DFT results

Compound; System; Theory; Remark; Result
Si dangling bond back-bonded to three Si atoms near the HfSiO4/Si(001) interface; 0.6 Å into the Si from interface 1, the upper (001) face of Si against HfSiO4, total charge 0, reaction: Si• + H2S → Si-SH + H; r2SCAN; "one path at one site in one model; a route with other bond changes is lower; the released atom ends up bonded, not free; an end point may not be fully relaxed; more than one step, with one saddle converged; not checked against measurements"; energy of the transition state relative to the neutral dangling bond alone and H2S in the gas 0.97 eV
Si dangling bond with two Si and one O back bonds near the Si(001)/HfO2 interface; 0.4 Å into the Si from interface 1, the upper (001) face of Si against HfO2, total charge 0, reaction: Si• + H2S → Si-SH + H; RPBE; "one path at one site in one model; the bonds that change differ from those named; the released atom ends up bonded, not free; not checked against measurements"; "energy of the transition state relative to the neutral dangling bond alone and H2S in the gas 1.28 eV; energy of the final state relative to the neutral dangling bond alone and H2S in the gas 1.07 eV"